Relaxed structures from a DFT study of a Si vacancy near the interface of SiO2 on Si0.75Ge0.25(001) strained to Si

They can include metastable forms and reference structures, such as a clean host or a free molecule. Learned potentials proposed many of the starting structures, and made any amorphous part.

A periodic cell (Ge20H6O69Si112), relaxed in r2SCAN:
207
Lattice="10.8886 0 0 0 10.8886 0 0.5327 0.1803 30.2467" pbc="T T T"
O 2.806 8.216 0.159
O 8.316 2.726 0.254
Si 1.655 7.12 0.611
Si 3.928 9.338 0.629
Si 1.278 1.284 0.713
Si 4.396 4.106 0.66
Si 7.443 7.389 0.746
Si 9.136 9.109 0.738
Si 7.243 1.583 0.778
Si 9.437 3.787 0.847
Si 2.799 5.419 1.843
Si 5.569 8.211 1.928
Si 2.819 0.052 1.976
Si 8.305 5.536 1.956
Si 0.081 8.214 1.97
Si 5.67 2.769 2.073
Si 8.281 10.853 2.088
Si 10.923 2.606 2.178
Si 4.185 6.787 3.243
Si 4.199 1.408 3.333
Si 1.482 4.078 3.309
Si 1.447 9.57 3.341
Si 6.983 4.169 3.39
Si 9.678 6.813 3.368
Si 6.833 9.556 3.395
Si 9.593 1.283 3.512
Si 2.845 8.178 4.636
Si 2.85 2.768 4.701
Ge 0.114 5.413 4.745
Ge 5.506 5.458 4.725
Si 8.266 8.187 4.697
Si 8.287 2.764 4.761
Ge 0.093 10.829 4.838
Ge 5.487 10.907 4.781
Ge 1.488 1.408 6.137
Si 4.162 4.092 6.135
Ge 1.504 6.842 6.107
Ge 6.904 6.844 6.131
Si 4.123 9.502 6.123
Ge 6.906 1.418 6.152
Si 9.632 4.064 6.158
Si 9.567 9.482 6.171
Si 10.973 2.73 7.539
Si 5.516 2.762 7.514
Si 8.264 5.427 7.493
Si 2.833 5.453 7.517
Si 5.497 8.192 7.513
Si 10.966 8.164 7.498
Si 2.808 10.877 7.505
Si 8.242 10.882 7.527
Si 4.147 1.393 8.828
Si 9.595 6.814 8.832
Si 9.606 1.349 8.884
Si 1.465 4.086 8.863
Si 6.917 4.071 8.87
Si 4.151 6.837 8.898
Si 1.436 9.52 8.857
Si 6.844 9.547 8.88
Si 2.833 2.737 10.216
Si 8.249 2.694 10.247
Ge 5.539 5.437 10.242
Ge 10.95 5.444 10.212
Si 8.251 8.188 10.18
Si 2.777 8.206 10.262
Ge 5.42 10.902 10.258
Ge 10.966 10.856 10.281
Si 9.626 4.045 11.582
Si 4.163 4.067 11.616
Ge 6.92 6.861 11.631
Si 9.567 9.466 11.629
Ge 6.844 1.348 11.669
Ge 1.529 1.355 11.657
Ge 1.407 6.836 11.665
Si 4.024 9.594 11.704
Si 11.053 2.77 12.937
Si 8.294 5.395 12.935
Si 5.481 8.272 12.927
Si 5.447 2.72 13.049
Si 2.852 5.463 12.958
Si 8.203 10.782 12.985
Si 10.844 8.126 13.079
Si 2.679 10.87 13.262
Si 9.56 1.428 14.1
Si 1.559 4.093 14.319
Si 6.829 4.177 14.263
Si 4.115 6.957 14.255
Si 9.549 6.686 14.444
Si 6.857 9.428 14.426
Si 4.177 1.377 14.544
Si 1.093 9.49 14.603
Si 8.309 2.837 15.438
Ge 5.826 5.916 15.555
Si 7.697 7.538 15.673
Si 3.06 3.027 15.831
Ge 11.142 5.452 15.761
Si 2.772 8.224 15.763
Si 10.288 10.941 15.812
Ge 5.67 10.912 15.878
O 0.628 0.614 16.72
O 8.892 0.101 16.802
Si 7.572 1.172 16.845
Si 10.02 3.663 16.793
Si 4.379 4.662 16.982
Si 1.892 6.556 17.147
Si 4.217 9.492 17.132
O 2.239 2.546 17.207
Si 0.705 2.059 17.462
O 3.152 5.582 17.619
H 3.358 10.343 18.011
O 5.284 3.868 18.085
H 9.466 4.04 18.096
Ge 7.862 7.642 18.064
O 7.177 1.925 18.277
O 1.126 7.133 18.461
O 9.54 8.323 18.484
Si 5.736 8.653 18.741
O 0.35 1.748 18.991
Si 6.484 3.232 18.979
O 7.603 4.374 19.289
Si 10.626 7.392 19.261
O 9.907 5.939 19.536
Si 8.271 5.817 19.608
O 5.953 10.043 19.589
O 5.094 7.54 19.782
O 5.813 2.822 20.376
Si 10.871 1.361 20.495
O 11.076 8.115 20.644
O 9.263 1.254 20.784
O 0.602 10.782 20.84
O 3.245 3.007 21.15
O 7.952 6.238 21.145
Si 5.608 10.447 21.122
O 4.51 0.727 21.233
Si 4.681 2.327 21.413
O 0.598 2.554 21.36
Si 4.723 7.611 21.369
Si 10.863 9.449 21.522
O 3.186 7.158 21.592
O 9.265 9.7 21.731
O 1.608 4.943 21.799
O 6.976 11.004 21.764
Si 8.568 0.269 21.884
O 5.004 9.135 21.86
Si 1.864 3.332 21.962
O 5.649 6.625 22.239
Si 7.142 6.094 22.53
Si 2.427 6.105 22.567
O 5.229 2.66 22.897
O 7.114 4.539 22.979
O 0.672 9.259 22.963
O 8.864 0.873 23.349
O 3.562 5.308 23.401
O 1.927 2.774 23.469
O 1.489 6.868 23.625
O 7.776 7.006 23.704
Si 6.238 3.485 23.845
H 2.306 3.288 24.188
Si 0.718 8.179 24.157
O 7.19 2.464 24.647
O 10.127 7.737 24.589
Si 8.141 1.163 24.757
O 5.38 4.32 24.939
Si 3.992 5.138 24.935
Si 8.676 7.234 25.027
O 7.255 10.753 25.183
O 1.461 8.817 25.425
O 2.791 4.263 25.598
O 4.137 6.581 25.615
O 9.332 1.464 25.804
O 8.78 5.804 25.794
O 8.044 8.361 26.016
O 5.504 8.825 26.005
Si 6.949 9.542 26.216
H 2.932 10.709 26.222
O 0.762 2.742 26.409
Si 4.579 7.686 26.707
Si 2.201 9.521 26.674
Si 10.175 2.263 26.915
Si 2.043 3.607 26.874
O 9.364 3.62 27.29
Si 8.979 5.197 27.279
O 3.26 8.429 27.283
O 3.113 2.641 27.597
O 5.272 4.194 27.685
O 6.958 10.207 27.699
O 1.635 4.823 27.844
O 1.099 9.971 27.776
O 5.401 6.875 27.855
O 5.379 1.477 27.964
O 10.173 6.056 27.985
O 10.389 1.219 28.14
O 7.596 5.377 28.085
Si 4.568 2.843 28.265
Si 6.019 5.47 28.379
Si 6.149 0.265 28.732
Si 0.584 5.559 28.82
Si 11.04 10.775 28.811
O 9.918 9.76 29.407
O 1.374 6.775 29.525
O 5.08 10.233 29.533
H 7.692 7.345 29.557
O 7.201 0.973 29.721
O 4.419 3.118 29.856
O 10.938 4.473 29.881
H 2.321 2.413 29.966
O 5.779 5.362 29.984
O 0.981 0.321 30.125

A periodic cell (Ge20H6O69Si112), relaxed in r2SCAN:
207
Lattice="10.8886 0 0 0 10.8886 0 0.5327 0.1803 30.2467" pbc="T T T"
O 2.805 8.208 0.127
O 8.317 2.718 0.231
Si 4.406 4.116 0.631
Si 1.647 7.117 0.575
Si 3.926 9.331 0.599
Si 1.27 1.3 0.697
Si 7.445 7.385 0.73
Si 9.135 9.111 0.719
Si 7.244 1.576 0.755
Si 9.428 3.79 0.82
Si 2.802 5.42 1.814
Si 2.814 0.047 1.943
Si 8.305 5.531 1.944
Si 0.086 8.212 1.943
Si 5.571 8.209 1.907
Si 5.678 2.773 2.047
Si 8.287 10.853 2.071
Si 10.923 2.621 2.161
Si 4.195 6.779 3.225
Si 4.205 1.403 3.297
Si 1.494 4.08 3.288
Si 9.691 6.81 3.342
Si 1.46 9.56 3.317
Si 6.992 4.157 3.381
Si 6.843 9.552 3.372
Si 9.606 1.278 3.495
Si 2.857 8.169 4.619
Si 2.864 2.76 4.673
Ge 0.126 5.412 4.723
Ge 5.519 5.45 4.717
Si 8.285 8.186 4.671
Si 8.299 2.752 4.753
Ge 0.111 10.818 4.818
Ge 5.496 10.905 4.751
Ge 1.512 1.395 6.111
Ge 6.913 1.399 6.139
Si 4.175 4.072 6.12
Si 9.654 4.056 6.14
Ge 1.52 6.829 6.091
Ge 6.938 6.841 6.107
Si 4.145 9.495 6.099
Si 9.592 9.466 6.158
Si 5.527 2.743 7.509
Si 11.004 2.72 7.513
Si 2.845 5.434 7.499
Si 8.292 5.422 7.477
Si 10.987 8.138 7.497
Si 5.531 8.19 7.485
Si 2.834 10.867 7.485
Si 8.267 10.87 7.51
Si 4.164 1.367 8.837
Si 6.934 4.071 8.84
Si 4.189 6.818 8.848
Si 1.469 9.506 8.832
Si 9.627 1.357 8.853
Si 1.494 4.057 8.86
Si 9.638 6.769 8.851
Si 6.89 9.524 8.869
Si 2.855 2.719 10.241
Si 8.287 2.73 10.221
Ge 5.543 5.416 10.22
Si 8.272 8.137 10.181
Si 2.842 8.188 10.212
Ge 10.982 10.851 10.226
Ge 10.987 5.378 10.256
Ge 5.489 10.898 10.252
Ge 1.5 1.345 11.643
Ge 6.882 1.418 11.641
Si 4.202 4.054 11.64
Ge 1.521 6.784 11.618
Ge 6.935 6.79 11.632
Si 9.598 9.462 11.568
Si 9.629 4.014 11.667
Si 4.124 9.542 11.658
Si 10.927 8.094 12.943
Si 8.215 10.799 12.902
Si 10.989 2.657 13.041
Si 2.916 5.435 13.026
Si 8.291 5.396 13.04
Si 5.555 8.215 12.958
Si 5.539 2.786 13.105
Si 2.78 10.853 13.116
Si 9.557 1.206 14.261
Si 1.5 4.078 14.314
Si 9.525 6.868 14.35
Si 7.012 9.4 14.324
Si 4.2 1.36 14.43
Si 4.275 6.878 14.359
Si 1.319 9.413 14.36
Si 6.941 4.14 14.503
Si 8.301 2.584 15.669
Si 2.767 8.124 15.669
Si 10.519 10.434 15.654
Si 3.006 2.933 15.802
Ge 10.969 5.442 15.753
Ge 5.61 10.803 15.808
Ge 5.862 5.864 15.888
O 0.436 0.38 16.817
Si 10.021 3.563 16.889
Si 4.199 4.606 17.022
Si 3.959 9.565 17.039
Si 7.23 1.095 17.147
O 2.202 2.264 17.086
Si 1.75 6.542 17.072
Si 8.902 9.326 17.191
Si 0.662 1.858 17.431
Ge 7.153 7.459 17.53
O 2.938 5.519 17.568
H 3.062 10.56 17.69
O 8.203 10.757 17.672
H 9.576 3.934 18.246
O 4.923 3.9 18.295
O 6.765 2.003 18.427
O 1.076 7.182 18.408
O 9.867 8.831 18.434
Si 5.343 8.588 18.623
O 0.443 1.653 19.004
Si 6.25 3.403 19.07
O 7.423 4.534 19.072
O 9.617 6.283 19.22
Si 10.602 7.581 19.175
Si 7.995 6.045 19.37
O 5.841 9.915 19.471
O 4.737 7.538 19.742
Si 10.886 1.3 20.492
O 5.772 3.126 20.576
O 11.028 8.089 20.649
O 9.27 1.161 20.712
O 0.637 10.746 20.901
O 7.755 6.327 20.966
Si 5.57 10.425 20.988
O 4.592 0.811 21.073
O 3.179 2.971 21.254
O 0.532 2.529 21.363
Si 4.533 7.659 21.353
Si 4.657 2.378 21.474
Si 10.889 9.413 21.569
O 6.983 10.876 21.608
O 3.018 7.213 21.696
Si 8.55 0.219 21.83
O 1.528 4.925 21.81
O 4.86 9.195 21.78
O 9.302 9.671 21.813
Si 1.774 3.314 22.003
O 5.521 6.689 22.176
Si 7.019 6.132 22.396
Si 2.331 6.072 22.616
O 6.997 4.573 22.853
O 5.179 2.594 22.994
O 0.746 9.172 22.974
O 8.752 0.912 23.27
O 3.513 5.275 23.386
O 1.763 2.796 23.525
O 7.705 6.996 23.586
O 1.398 6.752 23.737
Si 6.216 3.527 23.82
H 2.239 3.273 24.212
Si 0.663 8.114 24.188
O 10.025 7.757 24.497
O 7.224 2.563 24.631
Si 8.107 1.21 24.71
O 5.392 4.393 24.917
Si 3.973 5.153 24.919
Si 8.579 7.237 24.926
O 7.193 10.822 25.157
O 1.344 8.736 25.495
O 2.808 4.249 25.604
O 4.087 6.613 25.575
O 9.341 1.463 25.725
O 8.707 5.825 25.727
O 7.951 8.378 25.901
O 5.436 8.874 25.98
H 2.864 10.659 26.123
Si 6.893 9.579 26.159
O 0.759 2.74 26.405
Si 4.543 7.705 26.677
Si 2.15 9.5 26.666
Si 10.154 2.266 26.859
Si 2.043 3.598 26.872
O 9.332 3.628 27.203
Si 8.953 5.207 27.203
O 3.227 8.43 27.282
O 3.108 2.626 27.598
O 5.263 4.191 27.657
O 6.951 10.206 27.659
O 1.64 4.818 27.839
O 5.387 6.878 27.8
O 1.098 10.008 27.788
O 5.385 1.477 27.945
O 10.173 6.048 27.896
O 7.588 5.389 28.044
O 10.333 1.222 28.093
Si 4.569 2.839 28.247
Si 6.01 5.477 28.336
Si 6.152 0.258 28.705
Si 0.562 5.565 28.776
Si 11.005 10.803 28.793
O 9.9 9.769 29.389
O 1.345 6.782 29.495
H 7.703 7.333 29.54
O 5.083 10.223 29.504
O 7.204 0.956 29.703
O 4.433 3.117 29.839
O 10.896 4.489 29.837
O 5.772 5.376 29.943
H 2.333 2.423 29.956
O 0.923 0.375 30.111

A periodic cell (Ge20H6O69Si112), relaxed in r2SCAN:
207
Lattice="10.8886 0 0 0 10.8886 0 0.5327 0.1803 30.2467" pbc="T T T"
O 2.815 8.214 0.158
O 8.321 2.732 0.253
Si 4.404 4.123 0.627
Si 1.652 7.123 0.59
Si 3.938 9.338 0.618
Si 1.283 1.293 0.695
Si 9.151 9.127 0.735
Si 7.248 1.583 0.758
Si 9.44 3.797 0.834
Si 7.456 7.401 0.75
Si 2.806 5.426 1.832
Si 5.58 8.22 1.934
Si 2.827 0.06 1.963
Si 8.318 5.547 1.962
Si 0.097 8.227 1.967
Si 5.682 2.789 2.053
Si 8.291 10.868 2.088
Si 0.039 2.612 2.171
Si 4.195 6.791 3.246
Si 4.212 1.425 3.317
Si 1.492 4.085 3.304
Si 1.468 9.58 3.34
Si 6.994 4.175 3.392
Si 9.697 6.829 3.369
Si 6.849 9.571 3.398
Si 9.602 1.293 3.519
Si 2.864 8.19 4.644
Si 2.869 2.781 4.699
Ge 0.132 5.427 4.748
Ge 5.523 5.468 4.737
Si 8.294 8.21 4.703
Ge 5.503 0.043 4.778
Si 8.301 2.78 4.774
Ge 0.116 10.84 4.841
Ge 1.508 1.426 6.141
Si 4.179 4.098 6.149
Ge 1.524 6.852 6.119
Ge 6.937 6.864 6.132
Si 4.146 9.524 6.127
Ge 6.916 1.435 6.167
Si 9.651 4.083 6.171
Si 9.604 9.493 6.194
Si 5.53 2.777 7.548
Si 2.854 5.467 7.535
Si 8.29 5.453 7.512
Si 5.538 8.222 7.514
Si 10.993 8.157 7.539
Si 2.827 10.895 7.514
Si 8.285 10.917 7.534
Si 11.007 2.758 7.553
Si 4.15 1.404 8.861
Si 9.636 1.396 8.903
Si 1.493 4.108 8.904
Si 6.937 4.11 8.887
Si 4.203 6.849 8.888
Si 9.633 6.795 8.896
Si 1.47 9.533 8.877
Si 6.909 9.565 8.878
Si 8.279 8.192 10.211
Ge 5.504 10.939 10.245
Si 2.843 2.76 10.271
Si 8.304 2.782 10.27
Ge 10.973 5.414 10.325
Ge 5.559 5.465 10.282
Si 2.853 8.221 10.26
Ge 10.979 10.869 10.284
Ge 6.88 1.457 11.641
Si 9.576 9.501 11.643
Ge 1.487 1.383 11.681
Si 4.185 4.099 11.668
Ge 1.529 6.838 11.685
Ge 6.96 6.866 11.682
Si 4.188 9.554 11.667
Si 9.632 4.042 11.762
Si 8.152 10.841 12.938
Si 5.543 8.23 13.046
Si 10.971 2.634 13.137
Si 5.554 2.839 13.091
Si 2.879 5.442 13.081
Si 8.333 5.508 13.093
Si 10.927 8.166 13.06
Si 2.892 10.954 13.096
Si 1.644 9.341 14.224
Si 9.457 1.21 14.337
Si 1.506 4.048 14.386
Si 6.898 4.268 14.441
Si 4.223 6.885 14.407
Si 6.901 9.527 14.445
Si 4.262 1.433 14.465
Si 9.678 6.814 14.542
Si 8.229 2.76 15.606
Si 2.94 2.824 15.807
Si 2.764 8.132 15.842
Si 8.51 8.422 15.827
Ge 11.037 5.317 15.872
Ge 5.743 5.794 15.939
Ge 5.548 10.91 15.893
Si 9.583 10.562 16.246
O 11.079 10.935 16.792
O 2.088 1.88 16.866
Si 10.028 3.415 16.928
Si 7.219 1.273 17.075
Si 4.124 4.477 17.077
Si 1.727 6.479 17.213
Si 3.993 9.596 17.158
O 8.471 0.234 17.333
Si 0.577 1.548 17.376
Ge 7.135 7.295 17.526
O 2.934 5.456 17.644
H 3.055 10.491 17.884
H 9.611 3.749 18.303
O 4.93 3.826 18.319
O 6.795 1.985 18.468
O 1.093 7.11 18.541
Si 5.452 8.579 18.644
O 0.471 1.439 18.953
Si 6.268 3.377 19.114
O 7.446 4.491 19.058
O 9.672 6.16 19.204
Si 8.07 5.969 19.391
Si 10.718 7.397 19.546
O 10.162 8.889 19.516
O 5.986 9.887 19.478
O 4.886 7.488 19.732
Si 10.961 1.09 20.484
O 5.809 3.128 20.616
O 9.345 1.022 20.741
O 0.694 10.553 20.883
O 4.659 0.783 21.017
O 7.781 6.28 20.958
Si 5.646 10.398 20.996
O 11.212 7.496 21.101
O 0.637 2.383 21.264
O 3.231 2.932 21.26
Si 4.596 7.615 21.344
Si 10.799 9.146 21.343
Si 4.697 2.332 21.488
O 3.089 7.125 21.606
O 4.888 9.166 21.737
O 7.018 10.865 21.671
O 1.531 4.853 21.775
O 9.256 9.507 21.854
Si 8.617 10.976 21.867
Si 1.792 3.242 21.967
O 5.585 6.687 22.209
Si 7.073 6.105 22.415
Si 2.314 6.049 22.547
O 7.021 4.545 22.861
O 0.631 9.157 22.886
O 5.226 2.521 23.005
O 8.816 0.827 23.297
O 3.504 5.242 23.338
O 1.75 2.749 23.5
O 7.792 6.957 23.585
O 1.464 6.766 23.704
Si 6.243 3.486 23.821
Si 0.682 8.138 24.095
H 2.179 3.275 24.18
O 7.273 2.539 24.622
O 10.109 7.68 24.604
Si 8.148 1.176 24.707
O 5.379 4.343 24.895
Si 3.972 5.136 24.864
Si 8.636 7.213 24.945
O 7.21 10.814 25.184
O 1.411 8.803 25.381
O 4.135 6.591 25.528
O 2.803 4.263 25.593
O 9.358 1.449 25.751
O 8.689 5.798 25.763
O 7.97 8.359 25.899
O 5.452 8.865 25.981
Si 6.913 9.558 26.161
H 2.905 10.681 26.185
O 0.766 2.755 26.415
Si 4.548 7.683 26.641
Si 2.163 9.492 26.614
Si 10.17 2.261 26.872
Si 2.056 3.611 26.863
O 9.342 3.613 27.249
Si 8.957 5.192 27.232
O 3.22 8.395 27.238
O 3.12 2.638 27.597
O 5.295 4.176 27.665
O 6.959 10.18 27.675
O 5.386 6.864 27.784
O 1.088 9.958 27.753
O 1.659 4.82 27.856
O 10.176 6.037 27.928
O 5.389 1.464 27.962
O 10.373 1.219 28.112
O 7.603 5.384 28.098
Si 4.581 2.835 28.246
Si 6.016 5.478 28.335
Si 6.168 0.247 28.707
Si 0.577 5.563 28.786
Si 11.044 10.783 28.773
O 9.928 9.778 29.413
O 1.351 6.783 29.52
O 5.103 10.224 29.533
H 7.701 7.347 29.564
O 7.217 0.955 29.711
O 4.442 3.116 29.844
O 10.926 4.495 29.871
O 5.752 5.395 29.947
H 2.342 2.449 29.985
O 0.997 0.346 30.085

A periodic cell (Ge20H6O69Si112), relaxed in r2SCAN:
207
Lattice="10.8886 0 0 0 10.8886 0 0.5327 0.1803 30.2467" pbc="T T T"
O 2.837 8.213 0.134
O 8.346 2.73 0.223
Si 4.413 4.108 0.642
Si 1.681 7.118 0.576
Si 3.954 9.335 0.616
Si 1.309 1.27 0.687
Si 7.275 1.583 0.741
Si 7.472 7.385 0.732
Si 9.169 9.099 0.725
Si 9.462 3.789 0.826
Si 2.822 5.422 1.82
Si 8.339 5.536 1.943
Si 0.121 8.212 1.946
Si 5.603 8.214 1.91
Si 2.856 0.054 1.957
Si 5.709 2.773 2.039
Si 0.068 2.606 2.145
Si 8.317 10.86 2.054
Si 4.22 6.786 3.218
Si 4.243 1.413 3.304
Si 1.514 4.079 3.281
Si 9.723 6.817 3.344
Si 1.492 9.568 3.315
Si 7.019 4.165 3.369
Si 6.876 9.568 3.365
Si 9.63 1.286 3.482
Si 2.895 8.183 4.615
Si 2.897 2.778 4.665
Si 8.333 2.77 4.739
Ge 0.159 5.42 4.722
Ge 5.548 5.462 4.699
Si 8.325 8.211 4.662
Ge 5.537 0.032 4.755
Ge 0.143 10.836 4.798
Ge 1.537 1.416 6.09
Ge 6.953 1.428 6.134
Si 4.204 4.096 6.11
Si 9.679 4.075 6.135
Ge 1.555 6.848 6.084
Ge 6.964 6.864 6.073
Si 4.183 9.508 6.096
Si 9.634 9.5 6.147
Si 8.314 5.465 7.448
Si 0.151 2.742 7.499
Si 5.564 2.778 7.496
Si 2.887 5.465 7.494
Si 0.14 8.176 7.479
Si 5.583 8.203 7.472
Si 2.858 10.891 7.458
Si 8.318 10.909 7.499
Si 4.192 1.389 8.793
Si 1.52 4.09 8.838
Si 6.957 4.134 8.822
Si 4.243 6.843 8.847
Si 9.654 6.825 8.808
Si 1.515 9.533 8.826
Si 6.954 9.544 8.838
Si 9.666 1.398 8.861
Si 2.899 2.752 10.192
Si 8.32 2.813 10.187
Ge 10.998 5.447 10.185
Si 2.912 8.228 10.199
Si 8.325 8.179 10.188
Ge 5.529 10.904 10.17
Ge 11.018 10.866 10.227
Ge 5.586 5.457 10.253
Ge 6.877 1.477 11.516
Ge 1.557 6.813 11.542
Ge 1.556 1.379 11.596
Si 4.216 4.065 11.633
Si 9.626 4.153 11.628
Si 9.653 9.482 11.612
Si 4.233 9.56 11.641
Ge 6.972 6.874 11.662
Si 8.208 10.923 12.786
Si 11.05 2.792 12.88
Si 2.909 5.465 12.966
Si 11.084 8.121 12.959
Si 5.577 8.233 13.043
Si 2.92 10.923 13.039
Si 5.566 2.767 13.057
Si 8.281 5.475 13.085
Si 9.581 1.418 14.034
Si 1.544 4.066 14.272
Si 1.608 9.458 14.325
Si 6.944 9.693 14.327
Si 6.838 4.177 14.449
Si 4.265 6.788 14.357
Si 9.74 6.809 14.398
Si 4.226 1.4 14.474
Si 10.578 10.495 15.069
Si 8.287 2.668 15.537
Ge 8.847 8.788 15.456
Ge 11.047 5.328 15.73
Si 2.82 2.769 15.782
Si 2.906 8.099 15.776
Ge 5.72 5.733 15.928
Ge 5.586 10.901 15.916
O 1.806 1.721 16.656
O 10.588 0.117 16.793
Si 9.924 3.569 16.907
Si 3.953 4.497 17.008
Si 7.197 1.334 17.112
Si 1.655 6.559 17.067
Si 4.465 9.189 17.195
Si 0.35 1.658 17.35
Si 9.29 10.003 17.436
O 2.773 5.502 17.623
O 8.205 0.23 17.846
H 9.432 3.983 18.246
H 3.656 9.946 18.207
O 6.785 2.372 18.295
O 0.777 7.217 18.289
O 4.659 3.894 18.357
O 9.925 9.228 18.686
O 0.334 1.277 18.901
Si 5.841 8.132 18.912
Si 6.105 3.655 19.019
O 7.08 4.962 18.976
O 9.132 6.738 18.996
Si 10.411 7.729 19.16
Si 7.577 6.45 19.457
O 6.202 9.586 19.648
O 4.745 7.393 19.91
Si 10.912 1.127 20.474
O 5.812 3.255 20.549
O 10.939 7.967 20.672
O 4.847 0.792 20.837
O 9.312 1.033 20.787
Si 5.702 10.321 21.014
O 0.678 10.61 20.971
O 0.652 2.435 21.139
O 7.67 6.418 21.095
O 3.267 2.819 21.243
Si 4.79 2.324 21.387
Si 4.486 7.654 21.491
Si 10.911 9.278 21.635
O 1.605 4.82 21.725
O 2.968 7.197 21.8
O 4.782 9.228 21.801
O 7.034 10.775 21.803
Si 1.838 3.204 21.909
O 9.348 9.577 21.95
Si 8.609 11.017 21.951
O 5.471 6.763 22.408
Si 6.966 6.167 22.533
Si 2.322 5.96 22.621
O 5.312 2.466 22.917
O 6.968 4.59 22.921
O 0.817 8.99 22.998
O 8.861 0.873 23.353
O 1.706 2.696 23.431
O 3.523 5.174 23.369
O 7.692 6.995 23.713
Si 6.237 3.449 23.819
O 1.339 6.546 23.759
H 2.125 3.179 24.152
Si 0.693 7.952 24.227
O 7.274 2.525 24.639
O 10.048 7.684 24.567
Si 8.145 1.169 24.763
O 5.337 4.223 24.923
Si 3.967 5.063 24.909
Si 8.601 7.201 25.027
O 7.224 10.775 25.171
O 1.415 8.562 25.516
O 2.76 4.205 25.573
O 4.134 6.522 25.567
O 9.338 1.416 25.821
O 8.705 5.775 25.8
O 5.488 8.803 25.94
O 8.018 8.361 26.005
H 2.871 10.561 26.06
Si 6.92 9.541 26.183
O 0.77 2.699 26.415
Si 4.597 7.638 26.65
Si 2.191 9.406 26.654
Si 10.183 2.227 26.921
Si 2.047 3.571 26.873
O 9.377 3.592 27.278
Si 8.983 5.166 27.273
O 3.297 8.373 27.279
O 3.131 2.618 27.591
O 5.292 4.179 27.666
O 6.936 10.184 27.672
O 1.659 4.801 27.833
O 5.462 6.848 27.778
O 1.138 9.945 27.763
O 5.4 1.473 27.946
O 10.2 6.036 27.929
O 10.41 1.188 28.147
O 7.63 5.331 28.129
Si 4.586 2.833 28.253
Si 6.044 5.452 28.36
Si 6.165 0.26 28.714
Si 0.604 5.559 28.789
Si 11.076 10.743 28.8
O 9.954 9.726 29.389
O 1.396 6.78 29.487
H 7.725 7.343 29.541
O 5.098 10.242 29.526
O 7.238 0.965 29.683
O 4.439 3.114 29.843
H 2.339 2.39 29.926
O 10.952 4.487 29.859
O 5.766 5.38 29.959
O 1.019 0.29 30.113
